* Cu [Fm-3m, No. 225], decohesion at a (111) layer of bismuth atoms substituting for copper, 1 Bi per 9 primitive in-plane unit cells (planar density 2.01 × 10¹⁴ cm⁻²), electrically neutral cell, fracture plane between layers initially 2.06 Å apart: PBEsol on rescaled r2SCAN geometries (remark: not checked against measurements) rigid ΔW_sep per Bi atom (doped minus pure crystal) -1.72 eV, maximum traction under rigid separation (estimated at the r2SCAN peak-traction opening) 20.0 GPa, relative change in cohesive strength vs. the pure crystal (estimated at the r2SCAN peak-stress separation) -15.9 %